Task: estimate the LDA result for the (110) surface of Y2NiZn (space group Fm-3m) (7.3 Å film) (remark: doubtful: it includes the strain energy of another functional's geometry).
Answer: surface energy 1.46 J/m2

Task: estimate the r2SCAN result for a Ru1 Ti5(10$\bar{1}$0) slab (space group P6$_3$/mmc) (9.4 Å film).
Answer: surface energy 1.74 J/m2